First-principles data

According to r2SCAN+D3(BJ), a (0001)-oriented quartz-type GeO2 surface (film thickness 7.6 Å) (remark: doubtful: it includes the strain energy of another functional's geometry) has a surface energy σ of 1.09 J/m².
According to DFT-PBE, the (111) surface of NaPb3 (space group Pm-3m) (16.8 Å film) has a work function of 3.43 eV.
According to DFT (LDA), chlorine on the selenium site (next to 3 Sn) in SnPtSe4 (space group P-3m1, no. 164) (site fraction 1/16) (remark: doubtful: it includes the strain energy of another functional's geometry) has a substitutional energy of -0.85 eV.
At the DFT-PBE level, MoSiC2 (space group P-4m2, no. 115) shows a theoretical density of 5.178 g/cm^3, an average distance from each atom to its closest neighbor of 1.948 Å, a mean Si–neighbor distance (4 nearest neighbors) of 1.916 Å and a mean Mo–neighbor distance (4 nearest neighbors) of 2.044 Å.
According to DFT (LDA), a sheet of Ga6Te3Se2S has an E_mix (reference: Ga2TeSe and Ga2TeS sheets of the same type) of -0.365 meV per atom.
At the DFT-PBEsol level, In substituting for Ta in TaMoS3Te (space group P3m1) (1 in 4) (remark: doubtful: it includes the strain energy of another functional's geometry) shows a substitutional energy of 3.95 eV.
At the DFT-PBEsol level, arsenic on the silicon site (next to 2 Nb, 6 Si and 4 Ta) in NbTaSi2 (space group Pmm2, no. 25) (doped with 12.5% arsenic) shows an a of 3.232 Å, a b-axis length of 3.894 Å, a unit cell dimension c of 5.030 Å, an average bond length at the dopant site (12 nearest neighbors) of 2.881 Å and a relative variation of the volume per atom of 1.246 %.
According to DFT (LDA), a (10-10)-oriented wurtzite H4NF surface (film thickness 7.5 Å) has a conduction band minimum below the vacuum level of 1.30 eV.